Computed values

Formula & Symmetry & System & Method & Remark & Result \\
\hline
4H-CSi & - & complex formed by an As-on-Si substitution and a vacancy on the Si sublattice, 4H polytype, charge -2, spin 1/2, on the quasi-cubic site of Si and the quasi-cubic site of Si, about C1 symmetry, nucleus: C with 4 Si at 1.87 to 1.91 Å, 2.92 Å from the atom with the most spin & DD-PBE0 on HSE06 geometries & - & carbon-13 contact hyperfine coupling 16.0 MHz; b(¹³C) (where A∥ = a + 2b) 3.39 MHz; Voronoi spin population of the atom 0.032 electrons \\
diamond (C) & - & C interstitial, charge -1, spin 1/2, about C2v symmetry, nucleus: C with 4 C at 1.41 to 1.58 Å, 1.41 Å from the atom with the most spin, mean of 2 alike & r2SCAN on HSE06 geometries & in a test radical the isotropic part was over 25% off the all-electron value & carbon-13 contact hyperfine coupling -26.1 MHz; b(¹³C) (where A∥ = a + 2b) -1.19 MHz \\
α-quartz O$_2$Si & #154 & complex formed by a C-on-O substitution and a N-on-O substitution, charge 0, spin 1/2, about C1 symmetry, nucleus: C with 1 N at 1.45 Å and 2 Si at 1.86 to 1.87 Å, part of the defect and with the most spin & DD-PBE0 on HSE06 geometries & - & carbon-13 contact hyperfine coupling 84.0 MHz; b(¹³C) (where A∥ = a + 2b) 63.6 MHz; Voronoi spin population of the atom 0.695 electrons \\
diamond cubic Si & #227 & complex formed by a substitutional C impurity and a F interstitial defect, charge 0, spin 1/2, about Cs symmetry, nucleus: C with 4 Si at 1.95 to 2.01 Å, part of the defect, 1.95 Å from the atom with the most spin & HSE & this charge is never the stable one; probably depends on the cell's size & carbon-13 contact hyperfine coupling 86.7 MHz; b(¹³C) (where A∥ = a + 2b) 0.65 MHz; Voronoi spin population of the atom 0.032 electrons; spin-up minus spin-down s occupation in the atom's PAW sphere 0.011 electrons; integrated p spin density inside the atomic PAW sphere 0.004 electrons \\
wurtzite AlN & #186 & C-on-N substitution, charge 0, spin 1/2, about Cs symmetry, nucleus: C with 4 Al at 1.93 to 2.03 Å, part of the defect and with the most spin & r2SCAN on HSE06 geometries & in a test radical the isotropic part was over 25% off the all-electron value & carbon-13 contact hyperfine coupling 62.1 MHz; b(¹³C) (where A∥ = a + 2b) 55.3 MHz \\